m-ZrO$_2$, ($\mathrm{F_{i}}$ + $\mathrm{Cl_{O}}$) complex, charge +1, spin 1/2, on the O site with 3 Zr at a mean 2.09 Å, about C1 symmetry, nucleus: Zr with 7 O at 2.06 to 2.26 Å, 2.26 Å from the atom with the most spin / DD-PBE0 on HSE06 geometries (remark: this charge is never the stable one; the isotropic part is numerically unsure by about 3 MHz; the isotropic part lacks core polarization) / isotropic ⁹¹Zr hyperfine coupling a: 7.35 MHz
HfZrO4 (Pc), Ga on Hf's site next to W on Hf's site, polar orthorhombic phase, Hf and Zr in alternate (001) planes, charge -1, spin 1, about C1 symmetry, nucleus: Zr with 7 O at 2.08 to 2.29 Å, 3.38 Å from the atom with the most spin / PBEsol on HSE06 geometries (remark: hardly checked against measurements for such a metal; the isotropic part is numerically unsure by about 3 MHz; the isotropic part lacks core polarization) / isotropic ⁹¹Zr hyperfine coupling a: -6.54 MHz